Compound, Space group, System, Method, Calculated smallest direct gap [eV]
InGa3Al2As6, C2, "(100) facet, 6.1 Å film", HISS+SOC, 1.113
KAsF6, C2/m, "(001) surface, 8.4 Å film", HSE06, 8.541